At the r²SCAN level, the Pt2NiCuAl6(11-20) surface (space group P3m1) (6.2 Å film) shows a surface energy per unit area of 1.55 J m-2.
At the HSE06 level, SrCa5O6 (space group C2/m) shows a formation energy of -2.98 eV atom⁻¹.